Computed values

We ran r2SCAN+rVV10 on an antiparallel bilayer of PtS2 with its upper layer shifted 1/6 of the cell's long diagonal from AbC CbA stacking (at +4% biaxial strain, sites lettered from the bottom, anions in capitals, AbC AcB is at 1/3) (remark: not checked against measurements) and found that its energy referenced to the AbC AcB stacking order is 84.08 meV per unit cell, its vdW gap d_vdW (atomic plane to atomic plane) is 3.346 Å and its potential step (top vacuum minus bottom vacuum) is 16.3 mV.
We ran optB86b-vdW on an antiparallel bilayer of PtSe2 on SnS2 midway between AbC AcB and AbC BaC stacking (sites lettered from the bottom, anions in capitals, strained to a common lattice) (remark: not checked against measurements; sensitive to the choice of valence shells) and found that its energy referenced to the AbC AcB stacking order is 23.97 meV per unit cell and its vdW gap d_vdW (atomic plane to atomic plane) is 3.075 Å.
When an antiparallel bilayer of PtSe2 on HfS2 in AbC CbA stacking (sites lettered from the bottom, anions in capitals, strained to a common lattice) is calculated with optB86b-vdW (remark: not checked against measurements; sensitive to the choice of valence shells), the energy referenced to the AbC AcB stacking order is 74.65 meV per unit cell and the vdW gap d_vdW (atomic plane to atomic plane) is 3.589 Å.
We ran r2SCAN+rVV10 on an antiparallel bilayer of ZrSe2 midway between AbC AcB and AbC BaC stacking (sites lettered from the bottom, anions in capitals) (remark: not checked against measurements) and found that its energy referenced to the AbC AcB stacking order is 13.07 meV per unit cell and its vdW gap d_vdW (atomic plane to atomic plane) is 3.248 Å.
When an antiparallel bilayer of SnS2 on ZrS2 with its upper layer shifted 5/12 of the cell's long diagonal from AbC CbA stacking (sites lettered from the bottom, anions in capitals, strained to a common lattice, AbC AcB is at 1/3) is calculated with r2SCAN+rVV10 (remark: not checked against measurements), the energy referenced to the AbC AcB stacking order is 10.00 meV per unit cell, the vdW gap d_vdW (atomic plane to atomic plane) is 3.094 Å and the potential step (top vacuum minus bottom vacuum) is 35.2 mV.
When antiparallel 2L HfSe₂ at the AbC AcB → AbC BaC sliding midpoint (sites lettered from the bottom, anions in capitals) is calculated with LDA (remark: not checked against measurements), the energy referenced to the AbC AcB stacking order is 12.25 meV per unit cell and the vdW gap d_vdW (atomic plane to atomic plane) is 3.065 Å.
When an antiparallel bilayer of SnS2 on HfS2 with its upper layer shifted 1/6 of the cell's long diagonal from AbC CbA stacking (sites lettered from the bottom, anions in capitals, strained to a common lattice, AbC AcB is at 1/3) is calculated with r2SCAN+rVV10 (remark: not checked against measurements), the energy referenced to the AbC AcB stacking order is 45.20 meV per unit cell, the vdW gap d_vdW (atomic plane to atomic plane) is 3.413 Å and the potential step (top vacuum minus bottom vacuum) is 49.4 mV.
When antiparallel 2L PtSe₂ at the AbC AcB → AbC BaC sliding midpoint (at -2% biaxial strain, sites lettered from the bottom, anions in capitals) is calculated with LDA (remark: not checked against measurements), the energy referenced to the AbC AcB stacking order is 33.43 meV per unit cell and the vdW gap d_vdW (atomic plane to atomic plane) is 2.886 Å.
We ran r2SCAN+rVV10 on an antiparallel bilayer of HfS2 on ZrS2 with its upper layer shifted 5/12 of the cell's long diagonal from AbC CbA stacking (sites lettered from the bottom, anions in capitals, strained to a common lattice, AbC AcB is at 1/3) (remark: not checked against measurements) and found that its energy referenced to the AbC AcB stacking order is 6.99 meV per unit cell, its vdW gap d_vdW (atomic plane to atomic plane) is 3.122 Å and its potential step (top vacuum minus bottom vacuum) is 40.6 mV.
We ran r2SCAN+rVV10 on an antiparallel bilayer of SnS2 with its upper layer shifted 5/12 of the cell's long diagonal from AbC CbA stacking (at -4% biaxial strain, sites lettered from the bottom, anions in capitals, AbC AcB is at 1/3) (remark: not checked against measurements) and found that its energy referenced to the AbC AcB stacking order is 7.31 meV per unit cell, its vdW gap d_vdW (atomic plane to atomic plane) is 3.192 Å and its potential step (top vacuum minus bottom vacuum) is -1.3 mV.
When an antiparallel bilayer of SnSe2 with its upper layer shifted 5/12 of the cell's long diagonal from AbC CbA stacking (at +4% biaxial strain, sites lettered from the bottom, anions in capitals, AbC AcB is at 1/3) is calculated with r2SCAN+rVV10 (remark: not checked against measurements), the energy referenced to the AbC AcB stacking order is 15.63 meV per unit cell, the vdW gap d_vdW (atomic plane to atomic plane) is 3.052 Å and the potential step (top vacuum minus bottom vacuum) is 22.8 mV.
When an antiparallel bilayer of HfS2 midway between AbC AcB and AbC BaC stacking (at -2% biaxial strain, sites lettered from the bottom, anions in capitals) is calculated with optB86b-vdW (remark: not checked against measurements; sensitive to the choice of valence shells), the energy referenced to the AbC AcB stacking order is 11.10 meV per unit cell and the vdW gap d_vdW (atomic plane to atomic plane) is 3.095 Å.
We ran HSE06-D3(BJ) on r2SCAN+rVV10 geometries on an antiparallel bilayer of PtS2 on HfS2 in AbC CbA stacking (sites lettered from the bottom, anions in capitals, strained to a common lattice) (remark: not checked against measurements; sensitive to the layer spacing, which this method didn't relax) and found that its energy referenced to the AbC AcB stacking order is 122.92 meV per unit cell.
We ran r2SCAN+rVV10 on an antiparallel bilayer of PtSe2 on HfSe2 with its upper layer shifted 5/12 of the cell's long diagonal from AbC CbA stacking (sites lettered from the bottom, anions in capitals, strained to a common lattice, AbC AcB is at 1/3) (remark: not checked against measurements) and found that its energy referenced to the AbC AcB stacking order is 11.41 meV per unit cell, its vdW gap d_vdW (atomic plane to atomic plane) is 3.176 Å and its potential step (top vacuum minus bottom vacuum) is -28.6 mV.
We ran r2SCAN+rVV10 on an antiparallel bilayer of SnSe2 on HfSe2 with its upper layer shifted 7/12 of the cell's long diagonal from AbC CbA stacking (sites lettered from the bottom, anions in capitals, strained to a common lattice, AbC AcB is at 1/3) (remark: not checked against measurements) and found that its energy referenced to the AbC AcB stacking order is 15.33 meV per unit cell, its vdW gap d_vdW (atomic plane to atomic plane) is 3.260 Å and its potential step (top vacuum minus bottom vacuum) is -34.7 mV.
We ran optB86b-vdW on an antiparallel bilayer of PtSe2 on ZrS2 midway between AbC AcB and AbC BaC stacking (sites lettered from the bottom, anions in capitals, strained to a common lattice) (remark: not checked against measurements; sensitive to the choice of valence shells) and found that its energy referenced to the AbC AcB stacking order is 21.47 meV per unit cell and its vdW gap d_vdW (atomic plane to atomic plane) is 3.103 Å.
We ran r2SCAN+rVV10 on an antiparallel bilayer of HfSe2 on ZrSe2 with its upper layer shifted 1/6 of the cell's long diagonal from AbC CbA stacking (sites lettered from the bottom, anions in capitals, strained to a common lattice, AbC AcB is at 1/3) (remark: not checked against measurements) and found that its energy referenced to the AbC AcB stacking order is 42.24 meV per unit cell, its vdW gap d_vdW (atomic plane to atomic plane) is 3.479 Å and its potential step (top vacuum minus bottom vacuum) is 48.1 mV.